Simulation summary

| Compound | Functional | Remark | Thermochemical threshold energy at 0 K [eV] |
|---|---|---|---|
| gas-phase reaction e + CoHCl₂ → CoHCl⁺ + Cl + 2e with rearrangement of the fragment ion | B2GP-PLYP-D3(BJ)//ωB97X-D3(BJ) | not checked against measurements; spin-contaminated | 10.67 |